Computed values

Formula & Case & Theory & Remark & Result \\
\hline
N dangling bond bonded to two Si, close to the interface of Si3N4 on (001) Si & in the amorphous Si3N4, 4.4 Å away from interface 1 & HISS & one site in one model; shallow levels aren't counted & stable charge state at the Si VBM 0.00 e; equilibrium defect charge for the Fermi level at EC of Si -1 e \\
CHOH(a) → HCO(a) + H(a) on the W(110) facet & - & rev-vdW-DF2 & this method missed its lab check & Ea from the adsorbed reactant 0.62 eV \\
atomic O adsorbed on clean Al(111) & adsorbate loading of 0.91 per nm² & vdW-DF2 & - & length of the shortest adsorbate-to-surface O-Al bond 1.87 Å \\
polar Pca2₁ phase of Hf0.5Zr0.5O2 with 25 cat.% Ti & fully relaxed, one Hf12Zr12Ti8O64 SQS, uniform shift-across (SA) switching path through Pbcm, O passing through the cation planes & DFT (LDA) & not checked against measurements & polarization switching barrier 101.4 meV per formula unit; energy difference between the reversed and initial states at fixed dopant positions -1.2 meV per formula unit; ferroelectric polarization Ps along c, half of the total reversal 2P_s 67.7 μC/cm2 \\
NH3 on the Hf/N-terminated (100) surface of HfN & - & rev-vdW-DF2 & the program warned about an electronic state & d(N_ads–Hf_surf), shortest 2.39 Å; N–H bond distance in the adsorbate 1.03 Å \\
B-doped wurtzite AlN with B on 16.7% of cation sites & (0001) growth plane, +3% biaxial strain, one quasi-random Al40B8N48 simulation cell, free of domain walls & r2SCAN+rVV10 & - & clamped-ion e33 -0.33 C/m2; relaxed-ion minus clamped-ion piezoelectric constant e33 2.54 C/m2; clamped-ion C33 472 GPa \\
CH3CH(CH3)CH3(a) → CH3CH(CH2)CH3(a) + H(a) on the Al-terminated (100) face of RuAl & - & harmonic transition-state theory on RPBE//rev-vdW-DF2 & - & log10 of the reverse reaction rate per site in s⁻¹ at unit coverages and 300 °C -0.3; log10 of the reaction probability per incident gas molecule at 300 °C -18.7 \\
gaseous SiF(OH)2 & name: fluorodihydroxosilicon & ωB97X-D3(BJ) & - & Si-F internuclear distance 1.600 Å; Si–O distance (center to ligand) 1.644 Å; smallest F–Si–O bond angle 106 °; max. bond angle F-Si-O 111 °; O–Si–O angle 108 ° \\